Calculated properties

| Formula | Case | Theory | Remark | Energy relative to AcB CaB stacking [meV per unit cell] |
|---|---|---|---|---|
| bilayer of HfSSe (S-Hf-Se from the bottom) on HfSSe (Se-Hf-S from the bottom) midway between AcB CaB and AcB AbC stacking | site letters run upward through the stack, cations lowercase and anions uppercase | HSE06-D3(BJ) on r²SCAN+rVV10 geometries | not checked against measurements; sensitive to the layer spacing, which this method didn't relax | 18.06 |